## C96H54 model of a-C:H at 36 at% H, one Cl2 molecule, static geometry at the minimum-energy site of one simulation cell, centre 1.66 Å from the closest atom of the guest-free glass, closest contact Cl···H = 1.93 Å
r2SCAN+rVV10 results
remark: the glass is a bond-switching model; for the intact gas, which may also react with the glass
guest harm. vib. freq. (highest, glass fixed): 500 1/cm
guest harm. vib. freq. (2nd highest, glass fixed): 360 1/cm
3rd highest harmonic vibrational wavenumber of the guest in the rigid glass: 240 1/cm
4th highest harmonic vibrational wavenumber of the guest in the rigid glass: 220 1/cm
5th highest harmonic vibrational wavenumber of the guest in the rigid glass: 190 1/cm
6th highest harmonic vibrational wavenumber of the guest in the rigid glass: 140 1/cm

## porous organosilicate glass (SiCOH) with a CH3:Si ratio of 2:3 (Si27C18O45H54 model), one H2O molecule, TS at the bottleneck of a single cell, center 2.62 Å from the nearest atom of the guest-free glass, closest contact d(H···H) = 2.50 Å
r2SCAN+rVV10 results
remark: the glass is a bond-switching model; one of the path's saddles is unconfirmed, so the barrier may be too low
guest harm. vib. freq. (highest, glass fixed): 3880 1/cm
guest harm. vib. freq. (2nd highest, glass fixed): 3770 1/cm
3rd highest harmonic vibrational wavenumber of the guest in the rigid glass: 1610 1/cm
4th highest harmonic vibrational wavenumber of the guest in the rigid glass: 200 1/cm
5th highest harmonic vibrational wavenumber of the guest in the rigid glass: 160 1/cm
6th highest harmonic vibrational wavenumber of the guest in the rigid glass: 60 1/cm

## compacted amorphous SiO2, one He atom, static geometry at the minimum-energy site of one simulation cell, centre 2.86 Å from the closest atom of the guest-free glass, closest contact He···O = 2.87 Å
r2SCAN+rVV10 results
remark: the glass is a bond-switching model
guest harm. vib. freq. (highest, glass fixed): 160 1/cm
guest harm. vib. freq. (2nd highest, glass fixed): 130 1/cm
3rd highest harmonic vibrational wavenumber of the guest in the rigid glass: 80 1/cm

## Si42C10O64 model of amorphous silicon oxycarbide containing 9 at.% carbon and no hydrogen, one Ne atom, static geometry at the minimum-energy site of one simulation cell, centre 2.92 Å from the closest atom of the guest-free glass, closest contact Ne···O = 2.92 Å
r2SCAN+rVV10 results
remark: the glass is a bond-switching model
guest harm. vib. freq. (highest, glass fixed): 70 1/cm
guest harm. vib. freq. (2nd highest, glass fixed): 50 1/cm
3rd highest harmonic vibrational wavenumber of the guest in the rigid glass: 30 1/cm

## amorphous SiO2 with one OH group to six Si (modelled as Si36O75H6), one NH3 molecule, at one cell's lowest site, centred 2.4 Å from the nearest atom of the undisturbed glass, closest contact N to H 1.62 Å, at rest
r2SCAN+rVV10 results
remark: the glass is a bond-switching model
guest harm. vib. freq. (highest, glass fixed): 3580 1/cm
guest harm. vib. freq. (2nd highest, glass fixed): 3570 1/cm
3rd highest harmonic vibrational wavenumber of the guest in the rigid glass: 3460 1/cm
4th highest harmonic vibrational wavenumber of the guest in the rigid glass: 1640 1/cm
5th highest harmonic vibrational wavenumber of the guest in the rigid glass: 1620 1/cm
6th highest harmonic vibrational wavenumber of the guest in the rigid glass: 1160 1/cm

## borophosphosilicate glass (Si28B6P4O75, B:P:Si = 3:2:14), one Ne atom, at the limiting constriction of one cell, ringed by 5 Si, 1 B, 1 P and 7 O atoms, centre 2.04 Å from the nearest atom of the unperturbed matrix, nearest contact Ne–O at 2.45 Å, in the transition state
r2SCAN+rVV10 results
remark: the glass is a bond-switching model; the top is approximate, as no saddle converged
guest harm. vib. freq. (highest, glass fixed): 240 1/cm
guest harm. vib. freq. (2nd highest, glass fixed): 140 1/cm

## hydrogenated amorphous silicon carbonitride (a-SiCN:H, 39 at.% H, Si36N22C28H54 cell), one Ne atom, transition state at a single cell's bottleneck: centre to nearest atom of the empty glass 2 Å, shortest guest–glass separation Ne···H 2.13 Å
r2SCAN+rVV10 results
remark: the glass is a bond-switching model
guest harm. vib. freq. (highest, glass fixed): 190 1/cm
guest harm. vib. freq. (2nd highest, glass fixed): 120 1/cm

## organosilicate glass (SiCOH) with CH3/Si = 1/3 (Si30C10O55H30 model), one Kr atom, transition state at a single cell's bottleneck: centre to nearest atom of the empty glass 1.07 Å, shortest guest–glass separation Kr···H 2.66 Å
r2SCAN+rVV10 results
remark: the glass is a bond-switching model
guest harm. vib. freq. (highest, glass fixed): 110 1/cm
guest harm. vib. freq. (2nd highest, glass fixed): 50 1/cm

## OSG (SiCOH) with a Si-CH2-Si to Si-O-Si ratio of 1:3 (Si32C16O48H32 cell), one CH4 molecule, transition-state geometry, bottleneck of one supercell, Si10C3O7 ring, centered 1.65 Å from the nearest atom of the pristine host, shortest guest–host distance 1.86 Å for H···H
r2SCAN+rVV10 results
remark: the glass is a bond-switching model
guest harm. vib. freq. (highest, glass fixed): 3410 1/cm
guest harm. vib. freq. (2nd highest, glass fixed): 3160 1/cm
3rd highest harmonic vibrational wavenumber of the guest in the rigid glass: 3130 1/cm
4th highest harmonic vibrational wavenumber of the guest in the rigid glass: 3030 1/cm
5th highest harmonic vibrational wavenumber of the guest in the rigid glass: 1590 1/cm
6th highest harmonic vibrational wavenumber of the guest in the rigid glass: 1550 1/cm

## vitreous Si4O5N2, one Kr atom, static geometry at the minimum-energy site of one simulation cell, centre 2.63 Å from the closest atom of the guest-free glass, closest contact Kr···O = 2.85 Å
r2SCAN+rVV10 results
remark: a learned potential made the glass
guest harm. vib. freq. (highest, glass fixed): 130 1/cm
guest harm. vib. freq. (2nd highest, glass fixed): 80 1/cm
3rd highest harmonic vibrational wavenumber of the guest in the rigid glass: 50 1/cm

## amorphous SiOCN with 11 at.% H (Si40O40N18C10H14 model), one Ne atom, at one cell's bottleneck, in a ring of 8 Si, 1 C, 2 N and 5 O atoms, centred 2.13 Å from the nearest atom of the undisturbed glass, closest contact Ne to H 2.23 Å, at the transition state
r2SCAN+rVV10 results
remark: the glass is a bond-switching model
guest harm. vib. freq. (highest, glass fixed): 150 1/cm
guest harm. vib. freq. (2nd highest, glass fixed): 140 1/cm